Simulation summary

When PdIrLaSi<sub>2</sub> (space group I-4m2, no. 119) is calculated with r2SCAN meta-GGA, the unscreened free-electron (Drude) plasma energy is 3.79 eV, the lowest plasmon frequency is 16.03 eV, the solar energy absorption of an opaque layer is 44 %, the luminous transmittance of a 10 nm thick film is 33 %, the width of the hyperbolic region is 0.00 eV and the interband ε<sub>2</sub> averaged over 800–2500 nm is 34.
When Nb<sub>3</sub>Ti (space group P4/mmm, no. 123) is calculated with r2SCAN meta-GGA, the average Bader volume of Ti is 12.3 Å^3 and the average Bader volume of Nb is 19.6 Å^3.
We ran r2SCAN meta-GGA on TiMnB4 (space group P6/mmm) and found that its per-atom electron population of the occupied Ti(3d) states is 2.9, its occupied Ti 3d band center relative to the Fermi level is -3.48 eV, its per-atom electron population of the occupied Mn(3d) states is 5.7, its occupied Mn 3d band center relative to the Fermi level is -3.22 eV, its per-atom electron population of the occupied B(2p) states is 2.6 and its occupied B 2p band center relative to the Fermi level is -5.73 eV.
We ran r2SCAN meta-GGA on SeS (space group C2) and found that its r2SCAN gap without SOC is 1.53 eV.
We ran r2SCAN meta-GGA on PdNi<sub>3</sub>TiZr<sub>2</sub>As<sub>4</sub> (space group Pm, no. 6) and found that its volume is 16.2 Å^3/atom.
When C<sub>6</sub>H<sub>14</sub>Cl<sub>2</sub>CuN<sub>6</sub>O<sub>4</sub> (space group P2<sub>1</sub>/c, no. 14) is calculated with r²SCAN+rVV10, the effective density of states in the valence band at 300 K is 4.4e+20 cm^-3, the VB1–VB2 splitting in the spin channel of the VBM is 0.00 eV and the energy separation between the spin-up and spin-down valence-band maxima is 0.73 eV.
We ran r2SCAN meta-GGA on Rh3Bi2S2 (space group R-3m) and found that its average Bader volume of Rh is 16.9 Å^3, its average Bader volume of Bi is 22.3 Å^3 and its average Bader volume of S is 19.9 Å^3.
When Ti<sub>2</sub>NaCl<sub>7</sub> (space group P2<sub>1</sub>/m, no. 11) is calculated with r²SCAN+U+rVV10, the volume is 25.4 Å^3/atom.
When GdVP<sub>2</sub>O<sub>8</sub> (space group C2, no. 5) is calculated with HSE06 hybrid DFT, the calculated band gap is 3.48 eV.
We ran r²SCAN+rVV10 on Ca2LaBiN (space group P4/mmm) and found that its average Bader volume of Ca is 14.7 Å^3, its average Bader volume of La is 24.2 Å^3, its average Bader volume of Bi is 50.1 Å^3 and its average Bader volume of N is 18.3 Å^3.
We ran r²SCAN + spin-orbit coupling on CaCoNpO6 (space group P-31c) and found that its VB spin splitting is 0.00 meV, its spin-splitting parameter α of the valence band is 0.00 eV Å, its conduction-band spin splitting is 0.00 meV and its k-linear conduction-band spin-splitting coefficient is 0.00 eV Å.
We ran r²SCAN+rVV10 on Ce4N2Te2Se (space group C2/m) and found that its PDOS(E<sub>F</sub>) of cerium 5d orbitals per eV per atom of Ce is 0.19, its PDOS(E<sub>F</sub>) of cerium 4f orbitals per eV per atom of Ce is 1.61, its PDOS(E<sub>F</sub>) of nitrogen 2p orbitals per eV per atom of N is 0.015, its PDOS(E<sub>F</sub>) of tellurium 5s orbitals per eV per atom of Te is 0.001, its PDOS(E<sub>F</sub>) of tellurium 5p orbitals per eV per atom of Te is 0.025 and its PDOS(E<sub>F</sub>) of selenium 4p orbitals per eV per atom of Se is 0.012.
When MoInOF<sub>2</sub> (space group P4/mmm, no. 123) is calculated with r²SCAN+U, the formation enthalpy is -1.91 eV/atom.
We ran r2SCAN meta-GGA on In<sub>3</sub>Ag<sub>2</sub>Sr<sub>3</sub> (space group Cmcm, no. 63) and found that its PDOS(E<sub>F</sub>) of strontium 4d orbitals per eV per atom of Sr is 0.60, its PDOS(E<sub>F</sub>) of silver 4d orbitals per eV per atom of Ag is 0.063, its PDOS(E<sub>F</sub>) of indium 5s orbitals per eV per atom of In is 0.034 and its PDOS(E<sub>F</sub>) of indium 5p orbitals per eV per atom of In is 0.94.
We ran r2SCAN meta-GGA on Sn<sub>2</sub>AuPd<sub>4</sub>Ca (space group R-3m, no. 166) and found that its reflectance (λ = 450 nm) is 39 %, its reflectance (λ = 550 nm) is 42 %, its reflectance (λ = 633 nm) is 48 % and its reflectance (λ = 650 nm) is 51 %.
We ran r²SCAN+rVV10 shifted to the HSE06 gap on KNbO(SeO3)2 (space group Cmc21) and found that its refractive index along the a axis at 589 nm is 1.91, its refractive index n along [010] at λ = 589 nm is 2.08 and its refractive index for 589 nm light polarised parallel to the c-axis is 2.12.
We ran r2SCAN meta-GGA on PdAc<sub>4</sub>O<sub>7</sub> (space group C2/m, no. 12) and found that its nearest-neighbour Pd–O distance is 2.04 Å and its nearest-neighbour Ac–O distance is 2.37 Å.
When Cu<sub>2</sub>Ni<sub>9</sub>Mn (space group P4/mmm, no. 123) is calculated with r2SCAN meta-GGA, the elastic modulus c<sub>11</sub> is 267 GPa, the elastic modulus c<sub>12</sub> is 168 GPa, the elastic modulus c<sub>13</sub> is 164 GPa, the elastic modulus c<sub>33</sub> is 267 GPa, the elastic modulus c<sub>44</sub> is 132 GPa and the elastic modulus c<sub>66</sub> is 133 GPa.
When Rb2Mg2TeO6 (space group C2/m) is calculated with r2SCAN meta-GGA, the calculated minimum direct band gap is 4.01 eV and the calculated energy gap including spin-orbit interaction is 3.73 eV.
When BaIrInGe (space group P4/nmm) is calculated with r2SCAN meta-GGA, the CIELAB lightness L* is 76, the a* is -1, the b* value is 15 and the C*<sub>ab</sub> is 15.
When C2H5N3OS (space group P21/c) is calculated with r²SCAN+rVV10, the abs(C<sub>Q</sub>) for S is 37.5 MHz and the frequency of the uppermost S NQR line is 19.3 MHz.
When AcSr<sub>2</sub>KSe<sub>4</sub> (space group P2/m, no. 10) is calculated with HSE06 hybrid DFT, the calculated minimum direct band gap is 2.36 eV, the calculated energy gap including spin-orbit interaction is 2.25 eV and the calculated SOC-corrected minimum direct gap is 2.25 eV.
When TaCuO<sub>3</sub>F (space group P-1, no. 2) is calculated with r2SCAN meta-GGA, the effective mass of electrons is 15.00 m_e.
When Pd<sub>2</sub>Mg<sub>4</sub>Y (space group P4<sub>2</sub>/mnm, no. 136) is calculated with r2SCAN meta-GGA, the CIELAB lightness L* is 84, the a* is -2, the b* value is 4 and the C*<sub>ab</sub> is 4.